DFT results

SrPbSn2O6 (I-42m), -2% uniaxial strain along [001]
functional: DFT (PBE)
lattice constant a: 5.793 Å
lattice constant c: 8.211 Å
density: 7.571 g/cm³
mean distance to the nearest neighbour: 2.181 Å
shortest distance from O to its first shell of neighbours: 2.053 Å
longest distance from O to its first shell of neighbours: 2.092 Å

magnesium ferrite (MgFe2O4) (I41/amd), -1.6% uniaxial strain along [100]
functional: DFT (PBEsol)
lattice constant c: 8.675 Å
density: 4.459 g/cm³
mean distance to the nearest neighbour: 1.984 Å
shortest distance from O to its first shell of neighbours: 1.976 Å
longest distance from O to its first shell of neighbours: 2.062 Å
mean transverse strain: 0.467 %
experiment: unstrained MgFe2O4 (cubic, Fd-3m): density = 4.52 g/cm³

diamond-cubic elemental tin
functional: DFT (PBE)
bulk modulus: 36 GPa
experiment: bulk modulus = 42.6 GPa (α (diamond cubic))

WZrS2 (Pmm2), -3% uniaxial strain along [010]
functional: GFN1-xTB (tight binding)
remark: doubtful: it relaxed to a cell whose proportions differ from the given one's by over 8%
volume: 19 Å³ per atom

SnSiC2 (P63mc)
functional: GW (G₀W₀@PBE)
calculated smallest direct gap: 2.987 eV

bismuth scandium oxide (BiScO3) (Pnma)
functional: AM05
remark: doubtful: it includes the strain energy of another functional's geometry
energy relative to the P3m1 structure: -169.4 meV/atom

KLiTa2O6 (R3)
functional: HSE06@PBE
calculated band gap: 4.7 eV

SnZrPb2O6 (R3m), at 7.5 GPa
functional: TPSS
remark: doubtful: it includes the strain energy of another functional's geometry
enthalpy relative to the Fm-3m structure: -20.58 meV/atom

face-centered cubic elemental rhodium, at 3 GPa
functional: DFT (PBE)
density of states within about 0.2 eV of the Fermi level: 1.156 states/eV per atom
mean Fermi velocity: 6.846 10⁵ m/s

InSr2PO6 (Fm-3m)
functional: PBE0
calculated smallest direct gap: 3.991 eV

MoWTaS6, two-dimensional (2D) nanosheet
functional: r2SCAN meta-GGA
remark: without LO-TO splitting
top optical phonon: 421 cm⁻¹

CoNiAl2 (P4/mmm)
functional: DFT (PBE)
volume: 12 Å³ per atom